First-principles data

ordered GdAs<sub>0.2</sub>Sb<sub>0.8</sub> in I4/mmm; PBEsol+U; D(E) averaged from about 0.2 eV below to about 0.2 eV above E<sub>F</sub>: 0.151 states/eV per atom; electron spin polarization in an energy window around E<sub>F</sub>: 9.79 %; highest spin magnetic moment among all atomic sites: 7.070 μ_B
Mo<sub>2</sub>Ti in P4/nmm; LDA; D(E) averaged from about 0.2 eV below to about 0.2 eV above E<sub>F</sub>: 1.048 states/eV per atom
GaCuPt<sub>2</sub> in P4/mmm; PBEsol; D(E) averaged from about 0.2 eV below to about 0.2 eV above E<sub>F</sub>: 0.196 states/eV per atom; mean magnitude of the group velocity on the Fermi surface: 5.636 10⁵ m/s; polarization-averaged intraband plasma energy: 3.941 eV; basal-plane Drude plasma energy ħω_p: 3.563 eV; Drude plasma energy ħω_p along the c axis: 4.604 eV; orientation-averaged ρλ product: 21.51 10⁻¹⁶ Ω m²
W<sub>3</sub>FeV<sub>4</sub> in Im-3m, sheared by +1.8% between the [110] and [001] axes; WC; D(E) averaged from about 0.2 eV below to about 0.2 eV above E<sub>F</sub>: 0.543 states/eV per atom; total energy per atom referenced to zero strain: 1.228 meV/atom; shearing stress: 1.640 GPa
AuPd4In in P3m1, on the lattice of AuAg4In; PBEsol (remark: doubtful); D(E) averaged from about 0.2 eV below to about 0.2 eV above E<sub>F</sub>: 1.138 states/eV per atom
CdSe in Fm-3m, at 2 GPa; PBEsol; D(E) averaged from about 0.2 eV below to about 0.2 eV above E<sub>F</sub>: 0.306 states/eV per atom; mean magnitude of the group velocity on the Fermi surface: 4.371 10⁵ m/s; G<sub>H</sub>: 32.37 GPa; Young's modulus (Voigt–Reuss–Hill average): 85.72 GPa; c<sub>11</sub>: 142.9 GPa; c<sub>12</sub>: 50.35 GPa; vs experiment: CdSe (P63mc) at ambient pressure: shear modulus 15.3 GPa, Young's modulus 50 GPa
FePbF6 in R-3; PBEsol; D(E) averaged from about 0.2 eV below to about 0.2 eV above E<sub>F</sub>: 0.245 states/eV per atom; electron spin polarization in an energy window around E<sub>F</sub>: 100 %; G<sub>H</sub>: 20.34 GPa; Young's modulus (Voigt–Reuss–Hill average): 51.23 GPa; c<sub>11</sub>: 62.62 GPa; c<sub>12</sub>: 10.43 GPa
Ni<sub>2</sub>Sc<sub>3</sub>Hf in Fmm2; PBEsol; D(E) averaged from about 0.2 eV below to about 0.2 eV above E<sub>F</sub>: 1.630 states/eV per atom
fcc Cu, sheared by +5.4% between the [001] and [110] axes; HSE06; D(E) averaged from about 0.2 eV below to about 0.2 eV above E<sub>F</sub>: 0.229 states/eV per atom; mean magnitude of the group velocity on the Fermi surface: 14.40 10⁵ m/s; shearing stress: 3.256 GPa
SnEuSeTe in R-3m; r2SCAN; D(E) averaged from about 0.2 eV below to about 0.2 eV above E<sub>F</sub>: 0.856 states/eV per atom; electron spin polarization in an energy window around E<sub>F</sub>: 98.27 %; G<sub>H</sub>: 25.17 GPa; Young's modulus (Voigt–Reuss–Hill average): 63.52 GPa; c<sub>11</sub>: 74.15 GPa; c<sub>12</sub>: 24.38 GPa
Mg2ZrIn in P4/mmm; TM; D(E) averaged from about 0.2 eV below to about 0.2 eV above E<sub>F</sub>: 0.555 states/eV per atom
AlMoV<sub>2</sub> in P4<sub>2</sub>/mmc; HSEsol; D(E) averaged from about 0.2 eV below to about 0.2 eV above E<sub>F</sub>: 0.666 states/eV per atom